When Al substituting for Si at the coincidence interface of tetragonal WSi2(110) with Ti-terminated TiN(111) (substituting on the most open Si site, one solute atom per 0.71 nm², matched at 4:9 surface cells, rotated by 0.2°, TiN strained by 1.2% and 0.4%) is calculated with r²SCAN (remark: not checked against measurements; an idealized interface, with no sites tried inside the TiN), the segregation energy from a substitutional site in bulk WSi2 (negative if bound) is 0.14 eV.
When C11b WSi2 with Ta substituted on W sites at the (103)[010] symmetric tilt grain boundary (substitutional solute on the W sublattice at the boundary plane, 1.00 nm²/solute) is calculated with r²SCAN (remark: not checked against measurements), the segregation energy from a substitutional site in bulk WSi2 (negative if bound) is -0.01 eV.